First-principles data

According to PBEsol on HSE06 geometries, the Al_Si–C_Si complex in quartz (SiO2) (space group P3221) (charge +1, spin 1, about C1 symmetry, nucleus: Al with 4 O at 1.68 to 1.81 Å, part of the defect, 3.56 Å from the atom with the most spin) (remark: the isotropic part lacks core polarization) has an isotropic ²⁷Al hyperfine coupling a of -10.9 MHz and an axial ²⁷Al hyperfine coupling b (A∥ = a + 2b) of -0.23 MHz.
According to RPBE//rev-vdW-DF2, the bond scission of adsorbed SiOH that gives OH* and Si* on molybdenum (110) has an activation barrier from the adsorbed reactant of 1.10 eV.
At the r²SCAN level, a Zn atom (bonded to 5 O; 3.86 Å from the defect) at an O vacancy (charge 0; the missing O was bonded to 1 In and 2 Ga; nearest metals Ga at 1.9 Å, In at 2.2 Å, Ga at 3.0 Å, In at 3.0 Å and Zn at 3.5 Å) in glassy InGaZnO4 (remark: such values missed their lab check; a learned potential made the glass; includes a lasting rearrangement of the glass) shows a quadrupole coupling C_Q of ⁶⁷Zn of 20.7 MHz and a field-gradient asymmetry η of 0.66.
According to r2SCAN molecular dynamics, one impact of a neutral 25 eV Ar atom on chlorinated monoclinic HfO2(-111), with 2.3 terminal Cl and 6.9 bridging Cl per nm² (incident along the normal, aimed at a point 0.1 Å from the highest atom, which is Cl, on a line that passes 0.07 Å from Cl 2.1 Å above the top and 0.70 Å from Hf 0.2 Å below the top, slab at 0 K) (remark: one trajectory, not a mean) has a kinetic energy of the atoms that stay (at the run's end, after 334 fs) of 7.28 eV, a gain in potential energy (at the run's end, after 334 fs) of 11.05 eV and an energy carried off by the damping that stands for the surrounding solid (at the run's end, after 334 fs) of 6.58 eV.
According to DD-r2SCAN, Ti on Hf's site next to interstitial H in HfZrO4 (space group Pc) (an ordered alloy, in its lowest form at each charge) (remark: not checked against measurements) has a relaxation volume (charge +1, Fermi level at the valence band top) of -3.6 Å³, a relaxation volume (charge +1, Fermi level at the conduction band bottom) of -1.5 Å³, a slope of the formation energy with tensile biaxial strain in the (001) plane (charge +1, Fermi level at the valence band top) of 76 meV/% and a slope of the formation energy with tensile strain under uniaxial stress along [100] (charge +1, Fermi level at the valence band top) of -3 meV/%.
According to transition-state theory on rev-vdW-DF2//r2SCAN+rVV10, the reaction Ge2H6(g) → GeH3* + GeH3* (dissociative adsorption; the two halves go to facing atoms of two dimer rows) at whichever two nearby dimer atoms give the lowest path (bare Ge and bare Ge) on clean Si(001)-2×1, with its top three layers of Ge (2.36 nm² cell) (remark: r2SCAN+rVV10 missed its lab check on barriers) has a log10 of the rate constant of crossing the barrier in s⁻¹ (from the adsorbed state, 800 °C) of 8.6 and a log10 of the rate constant of crossing the barrier in s⁻¹ (from the adsorbed state, 1000 °C) of 9.1.
According to r2SCAN on r2SCAN+rVV10 geometries, a freestanding anatase (I41/amd) TiO2 (112) slab with 6 cation layers (with 4 H2O taken up on each face per 29 Å² cell) (remark: not checked against measurements; some molecules are loosely bound and turn easily; sensitive to the arrangement of H) has a magnitude of the difference between its faces' vacuum levels of 0.00 eV.
According to r2SCAN on r2SCAN+rVV10 geometries, one HF molecule in hybrid organosilica glass (SiCOH) with CH2 substituted for one in four bridging oxygens (simulation cell Si32C16O48H32) (at one cell's lowest site, centred 2.44 Å from the nearest atom of the undisturbed glass, closest contact H to O 1.61 Å) (remark: not checked against measurements; the glass is a bond-switching model) has a solution energy (from the free gas, negative if bound) of -0.53 eV.
At the transition-state theory on r2SCAN+rVV10 (no better than guessing on published processes) level, the initial uptake of (cyclopentadienyl)tris(dimethylamido)hafnium after the inhibitor butanal (100 Pa; a full layer wherever it stays) on bare Ru(0001) versus amorphous HfO2 with 6.7 OH per nm² (precursor at 10 Pa) (remark: this method missed its lab check on sticking probabilities; first steps on ideal surfaces, not a film's selectivity; one patch of a glass that a learned potential made; this approach missed its lab check on selectivity; uptake on HfO2 is rough; uptake on Ru(0001) may be too high) shows a log10 of the uptake rate on Ru(0001) over that on HfO2 (150 °C) of -14.3, a log10 of the uptake rate on Ru(0001) over that on HfO2 (250 °C) of -13.6 and a log10 of the uptake rate on Ru(0001) over that on HfO2 (350 °C) of -13.1.
According to PBEsol + Boltzmann transport with a constant relaxation time, C14 Laves phase LuRe2 (r2SCAN structure) (remark: the same calculation in r2SCAN missed its lab check on Hall coefficients for a constant mean free path; the mean Hall coefficient's sign depends on the scattering that is assumed) has an ordinary weak-field Hall coefficient at 295 K (negative if electron-like) (field along a) of 0.318 ×10⁻¹⁰ m³/C, an ordinary weak-field Hall coefficient at 295 K (negative if electron-like) (field along c) of 6.32 ×10⁻¹⁰ m³/C and an ordinary weak-field Hall coefficient at 295 K (negative if electron-like) (averaged over directions) of 2.32 ×10⁻¹⁰ m³/C.
At the ωB97M-V//ωB97X-D3(BJ) level, gaseous Ag(dmae) (name: (2-dimethylaminoethoxo)silver) (remark: not checked against measurements) shows a vertical ionization energy of 7.45 eV, an adiabatic ionization energy of 7.15 eV, a vertical electron affinity of 0.49 eV, an adiabatic electron affinity (the anion is rearranged) of 0.82 eV and an anion vertical detachment energy (the anion is rearranged) of 1.35 eV.
At the r2SCAN molecular dynamics level, one impact of a neutral 25 eV Ar atom on initially bare Cu(111), after adding 9.1 Cl per nm² (incident along the normal, aimed at a point 0.1 Å from the middle of the widest gap between the top atoms, on a line that passes 0.09 Å from Cu 0.5 Å below the top and 1.39 Å from Cu 2.5 Å below the top, slab at 0 K, depths below the host's highest atom, negative above it) (remark: one trajectory, not a mean) shows a gain in potential energy (at 46.6 fs) of 10.80 eV, a gain in potential energy (at 62.5 fs) of 7.65 eV, a gain in potential energy (at 79.1 fs) of 10.59 eV, a gain in potential energy (at 95.2 fs) of 11.42 eV, a gain in potential energy (at 111.1 fs) of 12.70 eV and a gain in potential energy (at 154.8 fs) of 10.56 eV.